Simulation summary

Calculations on a (110) slab of indium monoantimonide (thickness ≈ 9 Å, As substituted for the outermost Sb) with PBEsol yield an electron affinity of 4.10 eV. Calculations on a neutral Ca vacancy in Li2CaSiO4 in I-42m (32-atom cell, from the pure elements) with LDA (remark: doubtful: it includes the strain energy of another functional's geometry) yield a formation energy of 9.92 eV. With PBEsol, we obtain for the neutral W vacancy (VW) in N<sub>2</sub>TiW in Pmm2, no. 25 (32-site supercell) a theoretical gap between filled and empty levels of 0.000 eV. With r2SCAN, we obtain for a (001)-oriented surface of rutile tin(IV) oxide in P4<sub>2</sub>/mnm, no. 136 (film thickness 8.1 Å) (remark: doubtful: it includes the strain energy of another functional's geometry) a surface energy of 2.32 J/m2. Calculations on a neutral O vacancy (site 1 of 4) in Sn2GeSiO8 in Cmm2 (24-atom cell) with PBEsol yield a mean outward shift of the defect site's first shell of neighbours of -0.141 Å and a largest shift of a host atom of 0.501 Å. Calculations on a sheet of alpha-MoO3 in Pnma (2 layers) with vdW-DF-cx yield a hole mass (harmonic mean over directions) of 1.188 m_e. In the lab, ZnO (P63mc) shows an ionisation energy of 7.82 eV (photoemission threshold). With PBEsol, we obtain for a (001)-oriented surface of rock salt zinc monoxide (film thickness 4.3 Å) an ionization energy of 5.26 eV. With HSE03, we obtain for dithallium oxide in R-3m, no. 166 a theoretical smallest direct gap of 1.062 eV. Calculations on the neutral P vacancy (VP) in Al<sub>2</sub>As<sub>3</sub>In<sub>2</sub>P in Fmm2, no. 42 (40-site supercell) with PBE yield a mean outward shift of the defect site's first shell of neighbours of -0.108 Å and a largest shift of a host atom of 0.520 Å. Calculations on H<sub>3</sub>NaZn in Pm-3m, no. 221 with PET-OMat-S (machine-learned potential) yield a volume of 10.0 Å³/atom. With PBE, we obtain for a (111)-oriented surface of gold in Fm-3m, no. 225 (film thickness 16.5 Å) a density of states within about 0.2 eV of the Fermi level of 0.298 states/eV per atom. With rev-vdW-DF2, we obtain for the (0001) surface of Li2AgGe in R-3m (14.4 Å film) a work function of 3.05 eV. With PBEsol, we obtain for the (11-20) surface of Si2CGe in P3m1 (8.6 Å film) a surface energy of 0.33 J/m2. With LDA, we obtain for a (110) slab of gallium(III) antimonide (thickness ≈ 9 Å, P substituted for the outermost Sb) an ionization energy of 5.09 eV. With r2SCAN, we obtain for C-site O (OC) in C<sub>2</sub>Hf<sub>5</sub>N<sub>3</sub> in C2/m, no. 12 (sublattice concentration 1/6) (remark: doubtful) a substitution energy of -3.06 eV. With PBEsol, we obtain for the (11-20) surface of InAl4P2As3 in R3m (4.0 Å film) an ionization energy of 5.69 eV.